| crystal | space group | system | functional | result |
|---|---|---|---|---|
| NaIn2AlF6 | Fm-3m, #225 | - | DFT (r2SCAN) | bulk modulus K 52 GPa |
| NaNbN2 | Pna21, #33 | - | DFT (r2SCAN) | cell volume per atom 16 A^3/atom |
| K2Cu2HfTe4 | P42/mcm | - | DFT (r2SCAN) | ΔH_f -0.8 eV atom⁻¹ |
| AlAsO4 | P21/c | - | a fit to the RPA's screening (on r2SCAN's bands) | range-separation parameter 1.41 Å⁻¹ |
| CaGaN | P4/nmm | neutral Ga vacancy | DFT (r2SCAN) | total magnetic moment change ΔM upon vacancy formation 0.00 μB |
| Mg3NiNb2O9 | P321, #150 | - | DFT (r2SCAN) | cell volume per atom 11 A^3/atom |
| In30SnMoO32 | P4mm | - | DFT (r2SCAN) | bulk modulus K 94 GPa |
| Zr2Ta2C3 | R-3m, #166 | - | DFT (r2SCAN) | crystal density 10.28 g/cc; energy relative to competing phases 6 meV/atom; cohesive energy per atom 8.03 eV atom⁻¹; DOS at the Fermi level 0.23 per eV per atom |
| SrErPt4(311) | F-43m, #216 | - | DFT (r2SCAN) | surface energy γ 1.3 J/m2 |
| Na7Mg8CdOF23 | P1 | (010) surface, another cut | r2SCAN+rVV10 | surface energy γ 0.8 J/m2 |
| Sc8RuPd5CuHg | P4/nmm, #129 | - | DFT (r2SCAN) | cell volume per atom 18 A^3/atom |
| CaPt4P6 | R-3, #148 | - | DFT (r2SCAN) | modulus of rigidity (G) 82 GPa; elastic modulus (E) 211 GPa |
| TiTa2C3 | Immm, #71 | Cu in dilute solid solution | DFT (r2SCAN) | E_sol(Cu) 2.42 eV; Cu solution enthalpy at saturation 2.42 eV; change in supercell volume due to one Cu atom 8.3 Å^3; excess of the dissolution enthalpy at saturation over its element-referenced value 0.00 eV |
| Ni5GaTe2 | I4/mmm, #139 | - | DFT (r2SCAN) | ΔH_f -0.3 eV atom⁻¹ |
| CsTa9Mo6N18 | P-62m, #189 | - | r2SCAN+rVV10 | total magnetic moment per atom 0.0 μB per atom |
| Sm2(O2)(SeO3)2·2H2O(10-1) | P21/c, #14 | - | r2SCAN+rVV10 | surface energy γ 0.5 J/m2 |